Calculated properties

Within SevenNet-0 (machine-learned potential), La4SnPb3O4 (I4mm, no. 107) is found to have a formation energy per atom of -2.18 eV per atom.
Cs2SrSnGeSe4 (Cm, no. 8) was studied in GGA-PBEsol, where its formation energy per atom equals -1.05 eV per atom.
Ca4SiGeO8 (Cmmm) was studied in SevenNet-l3i5 (machine-learned potential), where its formation energy per atom equals -2.66 eV per atom.
Ta4V5WC5 (P3m1, no. 156) was studied in vdW-DF3-opt2, where its formation energy per atom equals -0.50 eV per atom.
CuNi3Al6 (Amm2, no. 38) was studied in MACE-MPA-0 (machine-learned potential), where its formation energy per atom equals -0.39 eV per atom.
Hf10Ga6C (P-31m, no. 162) was studied in PET-OMat-S (machine-learned potential), where its formation energy per atom equals -0.54 eV per atom.
Within GAM, Hf5NbRu4 (P4/mmm, no. 123) (remark: doubtful: it includes the strain energy of another functional's geometry) is found to have a formation energy per atom of -0.58 eV per atom.
Cu2HgSiS4 (I-42m) was studied in r²SCAN, where its formation energy per atom equals -0.50 eV per atom.
IrCo3Te8 (C2/m, no. 12) was studied in HSE (remark: doubtful: it includes the strain energy of another functional's geometry), where its formation energy per atom equals -0.23 eV per atom.
La2Au2Ga (P4/mbm, no. 127) was studied in r²SCAN, where its formation energy per atom equals -0.80 eV per atom.
yttrium orthoaluminate (Pmc21, no. 26) was studied in HSE, where its formation energy per atom equals -3.41 eV per atom. In the lab, YAlO3 (perovskite, Pnma) shows a formation enthalpy of -1813.4 kJ/mol, or -3.7589 eV/atom (298 K).
Within LAK, Ge3Si4C3 (Cm, no. 8) (remark: doubtful: it includes the strain energy of another functional's geometry) is found to have a formation energy per atom of 0.31 eV per atom.
SrMg2PtIn (I4mm, no. 107) was studied in DFT-LDA (remark: doubtful: it includes the strain energy of another functional's geometry), where its formation energy per atom equals -0.55 eV per atom.
Within r²SCAN+D3(BJ), TlCl2Br (Cm, no. 8) is found to have a formation energy per atom of -0.88 eV per atom.
BaMgBiH (P3m1) was studied in HSE, where its formation energy per atom equals -0.76 eV per atom.
Within PET-MAD-S 1.6 (machine-learned potential), Mg2YAs2 (P-3m1, no. 164) is found to have a formation energy per atom of -1.05 eV per atom.
Within DFT-LDA, CASN (P21, no. 4) (remark: doubtful: it includes the strain energy of another functional's geometry) is found to have a formation energy per atom of -1.69 eV per atom.
Within r²SCAN, Cs3Bi3S3TeSe2 (Cm, no. 8) is found to have a formation energy per atom of -0.87 eV per atom.
Within MACE-MPA-0 (machine-learned potential), Co2Ag5Al (P4mm, no. 99) is found to have a formation energy per atom of 0.11 eV per atom.
B3AlNAs3 (Amm2, no. 38) was studied in SCAN (remark: doubtful: it includes the strain energy of another functional's geometry), where its formation energy per atom equals -0.23 eV per atom.
Within vdW-DF3-opt1, Be2HgZnTe4 (P3m1, no. 156) (remark: doubtful: it includes the strain energy of another functional's geometry) is found to have a formation energy per atom of -0.24 eV per atom.
PbGaF5 (C2/c, no. 15) was studied in GGA-PBEsol, where its formation energy per atom equals -2.49 eV per atom.
Within AM05, Cu7In6 (R-3m, no. 166) (remark: doubtful: it includes the strain energy of another functional's geometry) is found to have a formation energy per atom of 0.04 eV per atom.
Within MS-PBEl, LaNi2BiSb (P4/nmm, no. 129) (remark: doubtful: it includes the strain energy of another functional's geometry) is found to have a formation energy per atom of -0.61 eV per atom.
TiVCrMn (P4mm, no. 99) was studied in GGA-PBEsol, where its formation energy per atom equals -0.16 eV per atom.
Within MS-B86bl, LaScPt2Zn (I-4m2, no. 119) (remark: doubtful: it includes the strain energy of another functional's geometry) is found to have a formation energy per atom of -0.98 eV per atom.
Within HSE, CsRb4F5 (C2/m) is found to have a formation energy per atom of -2.72 eV per atom.
Fe4Pd5 (I4/mmm, no. 139) was studied in r²SCAN+rVV10 (remark: doubtful: it includes the strain energy of another functional's geometry), where its formation energy per atom equals -0.09 eV per atom.
TiNbGe (I4/mmm, no. 139) was studied in r²SCAN, where its formation energy per atom equals -0.58 eV per atom.
Within DFT-LDA, Mo3Ni2N (P4132) (remark: doubtful: it includes the strain energy of another functional's geometry) is found to have a formation energy per atom of -0.41 eV per atom.
Within DFT-LDA, In5Ga3Se8 (Pm, no. 6) (remark: doubtful: it includes the strain energy of another functional's geometry) is found to have a formation energy per atom of -0.48 eV per atom.
Ni5Ga4Al (P4/mmm) was studied in SevenNet-0 (machine-learned potential) (remark: doubtful: it relaxed to a cell whose proportions differ from the given one's by over 8%), where its formation energy per atom equals -0.44 eV per atom.